DFT results

compound	system	method	remark	log k (base 10, k in s⁻¹) for the surface reaction from the adsorbed state at 250 °C
non-crystalline SiO2 with 4.1 surface OH groups per square nanometer	reaction [C2H3O2]* + CoCp2 → C5H5* + [C2H3O2]Co(C5H5) (CoCp2 = bis(cyclopentadienyl)cobalt) at a full inhibitor layer of acetic acid (bound by AcOH + OH* → C2H3O2* + H2O; 3.4 per nm²), less one molecule per cell,, supercell area 1.45 nm², p_gas = 10 Pa	transition-state theory on rev-vdW-DF2//r²SCAN+rVV10	not checked against measurements; a higher saddle may lie on the way; from a constrained structure, not a true saddle; one patch of a glass that a learned potential made; the slab has a lower form; with estimated vibrations	-8.6